Computed values

clean RuAl(110) slab, Br atom (bonded to Si; one of 2 alike) of intact adsorbed SiBr4, at a coverage of 1.00/nm² by r2SCAN ΔSCF on r2SCAN+rVV10 geometries (remark: not checked against measurements; at best metastable, as a reacted form is lower) -> initial-state contribution to the bromine 3d5/2 chemical shift from bromine bonded to silicon in SiBr₄ vapour, corrected by adding the adsorbate-free substrate's work function 0.83 eV